DFT results

Q: What does DFT (PBEsol) give for monoclinic AsCaI2Mg3P (Pm)?
A: The mean atomic volume is 25.4 A^3/atom.

Q: What does WC give for hexagonal Pt5W (P-62m)?
A: The D(E) averaged from about 0.2 eV below to about 0.2 eV above EF is 1.077 states/eV per atom.

Q: What does MS1 give for tetragonal LiSrZn (P4/nmm) (remark: doubtful: it includes the strain energy of another functional's geometry)?
A: The formation enthalpy is -0.10 eV per atom.

Q: What does r²SCAN+SOC give for tetragonal CrN3Sc2 (I4/mmm) (remark: not the ground state)?
A: The net magnetic moment μ is 0.50 μB/atom.

Q: What does PET-OMat-S (machine-learned potential) give for hexagonal HfN3TiZr (P63mc)?
A: The mean atomic volume is 11.2 A^3/atom.

Task: estimate the PET-OMat-S+D3(BJ) (machine-learned potential) result for orthorhombic GeNiTi (Pnma) (+1.5% (001) biaxial strain).
Answer: lowest zone-center optical phonon frequency (negative if imaginary) 105.3 cm⁻¹

Task: estimate the rVV10 result for monoclinic AuBrCl (P21/m).
Answer: lowest zone-center optical phonon frequency (negative if imaginary) 18.26 cm⁻¹

Task: estimate the DFT (PBEsol) result for trigonal Se2TeY2 (P-3m1).
Answer: single-crystal elastic constant C13 46.75 GPa, single-crystal elastic constant C33 79.18 GPa, single-crystal elastic constant C44 35.43 GPa, Poisson's ratio (Voigt–Reuss–Hill average) 0.360, polycrystalline longitudinal elastic wave velocity vl 3.854 km/s and shear sound speed (polycrystalline) 1.800 km/s

Task: estimate the DFT (PBEsol) result for triclinic AlCu2InSe3Te (P1) (remark: without LO-TO splitting).
Answer: highest-frequency Γ mode without LO–TO splitting 333 cm⁻¹

Q: What does r²SCAN+D3(BJ) give for trigonal GaIn2Se2Te (P3m1) (uniaxial [11-20] strain of +1.6%)?
A: The mean atomic volume is 30.0 A^3/atom.

Q: What does HSE06 hybrid DFT give for tetragonal IrRh2Ti3 (P4/mmm)?
A: The formation enthalpy is -0.95 eV per atom.

Task: estimate the DFT (PBEsol) result for tetragonal Br5Cs4Tl (I4) (remark: doubtful).
Answer: mh* (harmonic average over directions) 2.005 m_e

Q: What does HSE06+D3 give for Sn3S2Se4 (P-3m1) (+4.5% biaxial strain in the (0001) plane)?
A: The lattice parameter a is 3.928 Å, the c-axis length is 17.96 Å, the calculated density is 5.094 g/cm3, the avg. NN distance rNN is 2.690 Å, the shortest S nearest-neighbour distance is 2.642 Å and the longest center-to-vertex distance in the S coordination polyhedron is 2.642 Å.

Task: estimate the DFT (PBEsol) result for tetragonal Co3V2 (I4/mmm).
Answer: D(E) averaged from about 0.2 eV below to about 0.2 eV above EF 0.960 states/eV per atom, spin polarisation in the vicinity of the Fermi level -17.87 % and largest atomic spin magnetic moment 1.144 μ_B

Q: What does r2SCAN meta-GGA give for tetragonal AgZn5 (P4/mmm)?
A: The mean atomic volume is 14.7 A^3/atom.

Q: What does DFT (PBEsol) give for tetragonal Al2B3N5 (I-4m2) (at 2.5 gigapascals)?
A: The lowest zone-center optical phonon frequency (negative if imaginary) is 206.2 cm⁻¹.